Computed values

According to LDA, a bilayer of MoSSe (S-Mo-Se from the bottom) on MoSe2 in AbA AcA stacking (sites lettered from the bottom, anions in capitals, strained to a common lattice) (remark: not checked against measurements) has a relative stacking energy (AbA BaB set to zero) of 74.03 meV per unit cell, an interlayer separation measured between the facing planes of atoms of 3.659 Å and a ΔV (top vacuum − bottom vacuum) of 639.2 mV.
At the r2SCAN level, an O atom (bonded to 2 In and 1 Zn; 3.53 Å from the defect) at an O vacancy (charge +2; the missing O was bonded to 2 In and 2 Ga; nearest metals In at 2.3 Å, Ga at 2.5 Å, In at 2.6 Å, Ga at 3.0 Å and Ga at 3.3 Å) in reduced-density amorphous InGaZnO4 (ρ = 5.53 g cm⁻³) (remark: not checked against measurements; a learned potential made the glass; without the cell's charged background, about 0.2 eV higher per unit of positive charge; with the core hole its sign may differ) shows an initial-state O 1s binding energy relative to the average for oxygen in the defect-free film of -0.10 eV and a ΔEB(O 1s, initial state) with respect to the same site in the defect-free cell of 0.04 eV.
At the ωB97M-V/SMD//B3LYP-D4 with no outer waters level, the reaction [Ga(H2O)6]³⁺ + C4H2O4²⁻ ⇌ [Ga(C4H2O4)(H2O)4]⁺ + 2 H2O in aqueous solution (ligand, in any protonation state: maleate) (remark: this method missed its lab check; the method's mean absolute error on like measurements is 8.1 log units) shows a log10 of the association constant at 25 °C of 21.5 and a ΔG° of reaction at 25 °C of -122.6 kJ mol⁻¹.
According to harmonic transition-state theory on r2SCAN+rVV10//rev-vdW-DF2, the reaction Cu(CH3N(CH3)CH2C(CH3)O)(dmap)* → Cu(dmap)* + CH3N(CH3)CH2C(CH3)O* on Al-terminated θ-CuAl2(001) (dmap: 1-dimethylamino-2-propoxide) (remark: the same calculation in rev-vdW-DF2 missed its lab check on barriers; a bond is so stretched that an adsorbate may be little more than its pieces; an earlier saddle may be higher) has a lg(k_fwd/s⁻¹) at 200 °C of 9.5, a lg(k_fwd/s⁻¹) at 300 °C of 10.0 and a lg(k_fwd/s⁻¹) at 400 °C of 10.4.
At the HSE06 ΔSCF on r2SCAN+rVV10 geometries level, a C atom (in C9H21O6Ti; bonded to 3 H and C; one of 6 alike) of the adsorbed product of the step O-Ti(OiPr)3* + O3 → O-Ti(OiPr)2(OCMe2-OOOH)* (earlier: Ti(OiPr)4 binds at O-H and loses OiPr as iPrOH) on OH-terminated anatase TiO2(001) (4.7 terminal OH nm⁻²) (coverage = 0.78/nm2) (remark: not checked against measurements; the real surface's full reconstruction is left out; the product may have lower forms) shows a core-level C 1s binding-energy shift (relative to C bonded to 3 H and C in gaseous Ti(OiPr)4) of -0.30 eV.
According to r2SCAN, a vacancy of O next to a vacancy of O in ZrSiO4 (space group I41/amd) (in its lowest form at each charge) (remark: not checked against measurements) has a lowest principal elastic dipole moment at charge +4 and EF = Ev (positive sign: defect expands the lattice) of 1.0 eV, a middle eigenvalue of the elastic dipole tensor, charge state +4, EF at the valence band maximum (positive for lattice expansion) of 6.4 eV and a largest principal value of the elastic dipole tensor in charge state +4 with the Fermi level at the VBM (positive for lattice expansion) of 14.6 eV.
According to r2SCAN+rVV10//rev-vdW-DF2, BCl2(a) → BCl(a) + Cl(a) on the Ir(111) facet (remark: the same calculation in rev-vdW-DF2 missed its lab check) has a reaction barrier measured from the adsorbed reactant of 0.11 eV.
At the ωB97X-D3(BJ) level, the reactant complex of the gas-phase abstraction Cu(iPr-amd) + Cl → Cu(CH3CH(CH2)NC(CH3)NCH(CH3)CH3) + HCl (doublet; iPr-amd: N,N'-diisopropylacetamidinate) shows an entropy minus the summed entropies of the isolated reactants, all at 1 bar and 298 K of -118.9 J/(mol K), a Cu···Cl separation in the additional bonding contact between the reactants of 2.12 Å, a Cu-Cl MBO (additional reactant–reactant bond) of 0.98, a Σq_Hirshfeld (atoms of reactant 1) of 0.43 e and a Nα − Nβ on the first reactant fragment of 0.93.
According to r2SCAN, an In atom (bonded to 5 O; 2.64 Å from the defect) at an O vacancy (charge +2; the missing O was bonded to 4 In; nearest metals In at 2.1 Å, In at 2.2 Å, In at 2.6 Å, In at 2.9 Å and In at 3.5 Å) in amorphous mixed oxide of indium, gallium and zinc in the atomic proportions 2:1:1 (remark: not checked against measurements; a learned potential made the glass; without the cell's charged background, about 0.2 eV higher per unit of positive charge; with the core hole its sign may differ) has an initial-state In 1s binding energy relative to the average for indium in the defect-free film of 0.10 eV and a ΔEB(In 1s, initial state) with respect to the same site in the defect-free cell of -0.12 eV.
At the r2SCAN ΔSCF on r2SCAN+rVV10 geometries level, a C atom (in a molecule with no bond to the surface; bonded to 2 O and C) of intact adsorbed acetic acid on α-cristobalite SiO2 (101) with a trimethylsiloxy grafting density of 2.4 nm⁻² and a surface OH density of 2.4 nm⁻² (coverage = 0.61/nm2) (remark: not checked against measurements; one of several forms of this termination; at best metastable, as a reacted form is lower) shows a C 1s BE shift due to initial-state effects (ref. C bound to 2 O and C in AcOH vapour) of 0.18 eV.
At the PBEsol level, layered hexagonal (held flat) AlN with Zn on 8.33% of the cation sites and Si on 8.33% of the cation sites (stress-free, one quasi-random Al40Zn4Si4N48 cell) (remark: not checked against measurements) shows an energy difference from the wurtzite phase, E − E_wurtzite of 220.7 meV per formula unit.
According to r2SCAN with HSE06 band edges, K_Ge in zinc-blende GeSi (space group F-43m, #216) (at the chemical-potential limit giving the lowest formation energy, Δμ(K) = -0.58 eV, Δμ(Ge) = 0 eV (elemental references)) (remark: not converged with the cell's size; not checked against measurements) has a formation energy at the VBM for charge state -1 of 5.88 eV and a defect formation energy at mid-gap of 5.33 eV.
At the ωB97M-V//ωB97X-D3(BJ) level, gaseous Mo(iPrCp)2 (name: bis(isopropylcyclopentadienyl)molybdenum) shows a ground state multiplicity M of 3.
According to ωB97M-V//PBE0-D3(BJ), the gas-phase reaction Zn(vinyl)Cl → ZnHCl + C2H2 (remark: not checked against measurements) has a ΔrH(298 K) of 158.5 kJ mol⁻¹, a ΔG_rxn at 298 K and 1 bar of 121 kJ mol⁻¹, a ΔG_rxn at 500 K and 1 bar of 95 kJ mol⁻¹ and a ΔG_rxn at 700 K and 1 bar of 67 kJ mol⁻¹.
According to LAK on r2SCAN geometries, an In atom (neighbours O at 2.06, 2.11, 2.13, 2.23 and 2.25 Å; nearest metal In at 3.11 Å; 4.75 Å from the defect) at an O vacancy (charge +1; the missing O was bonded to 2 In and 1 Ga; nearest metals In at 1.5 Å, Ga at 2.6 Å, In at 2.7 Å, Zn at 3.2 Å and In at 4.7 Å) in amorphous mixed oxide of indium, gallium and zinc in the atomic proportions 4:1:1 (remark: not checked against measurements; a learned potential made the glass; the isotropic part lacks core polarization; this form is never the stable one in HSE06) has an isotropic part of the ¹¹⁵In hyperfine tensor of 36.8 MHz, an A_min(¹¹⁵In) (hyperfine principal value of smallest magnitude) of 35.2 MHz, a second-strongest principal hyperfine coupling to the indium-115 nucleus of 35.6 MHz and a strongest principal hyperfine coupling to the indium-115 nucleus of 39.7 MHz.
According to PBEsol ΔSCF on r2SCAN+rVV10 geometries, a Mo atom (in F5Mo; bonded to 5 F, and to Ru of the surface) of reacted MoF6 (split into F5Mo (on Al and Ru) and F (on Al and Ru)) on pristine RuAl(110) (coverage = 1.00/nm2) (remark: not checked against measurements; other products may be lower; less sure for a transition metal in a compound) has a XPS chemical shift of Mo 3d5/2 vs. Mo bonded to 6 F in MoF6(g) (adsorbate-free surface work function added) of -8.20 eV.
At the PBEsol on HSE06 geometries level, La on Hf's site next to a vacancy of O in monoclinic HfO2 (space group P21/c) (charge 0, spin 1/2, on the O site with 3 Hf at a mean 2.08 Å, about C1 symmetry, nucleus: Hf with 6 O at 2.01 to 2.24 Å, 3.57 Å from the atom with the most spin) shows a local spin population from Voronoi analysis of 0.224 electrons.
According to r2SCAN+rVV10, anatase-type TiO2 with Ti-site co-doping by 2 Y and 1 Mo per 8 formula units (lowest-energy configuration found, zero stress, space group P1, axes of the ideal anatase cell with a ≤ b) (remark: not checked against measurements; the anatase cell is partly reconstructed; the cell is polar, so this may be a frozen ferroelectric's response; includes local shifts around the defects) has a polarization estimated from nominal ionic charges of 12.6 μC/cm2.
At the rev-vdW-DF2 level, platinum incorporated at one Si lattice site 0.6 Å beneath the Si-terminated (111) surface of TiSi2 (C54) (a < b < c setting) (remark: the clean surface is partly reconstructed; metastable, as a structure with a displaced host atom lies lower) shows a Pt z-coordinate relative to the top atoms of the clean slab (positive towards vacuum) of -0.54 Å, a shift of Pt from its lattice site of 0.17 Å, a shortest Pt–Si distance of 2.41 Å, a shortest Pt–Ti distance of 2.56 Å, an AIM atomic charge q_Pt of -1.28 e and a greatest distance moved by a host atom of 0.11 Å.
At the r2SCAN level, orthorhombic Pca2₁ Hf0.5Zr0.5O2 (coherently strained (001) film, -2% biaxial, disorder represented by one Hf16Zr16O64 quasirandom cell, single ferroelectric domain, 1-axis long, 3-axis parallel to the fluorite-referenced polarization) (remark: not checked against measurements) shows a d33,f along the film normal of -1.66 pm/V.
According to rev-vdW-DF2, atomic O adsorbed on bare NiSi(010), in the setting Pnma, whose b is the shortest axis (adsorbate loading of 0.89 per nm²) (remark: not checked against measurements; may include a relaxation of the slab itself; the thin slab distorts; the surface is metastable, as it has a lower form; a bond of the surface opens) has an electronic adsorption energy ΔE_ads, exothermic negative of -6.74 eV and an Ead referenced to 0.5 O2 of -3.65 eV.
According to r2SCAN+rVV10, the etch step (*Ge)2(*GeH)GeF + HF(g) + NH3(g) → (*Ge)(*GeH)GeF2 + *GeH + NH3(g) (HF breaking the Ge-Ge back bond, with NH3 as the proton's relay) on hydrogen-passivated Ge(100)-2×1 surface with one hydrogen atom on each dimer atom (1.28 nm² slab model) (remark: the saddle covers only a later part of the step) has a zero-point energy correction to the barrier relative to the adsorbed reactant of -0.12 eV and a vibrational zero-point correction to the saddle-point energy relative to the infinitely separated reactants of 0.03 eV.
According to optB88-vdW//rev-vdW-DF2, the reaction MoCp(NO)* → Mo(Cp)* + NO* on Mo(110) (remark: the same calculation in rev-vdW-DF2 missed its lab check; only an estimate, as no saddle converged) has a reaction barrier measured from the adsorbed reactant of 0.92 eV.
According to CCSD(T)//ωB97X-D3(BJ), the gas-phase dissociative electron attachment e⁻ + GeH(NH2) → GeH + NH2⁻ (remark: not checked against measurements) has a minimum energy thermochemically required for the reaction at 0 K of 3.05 eV.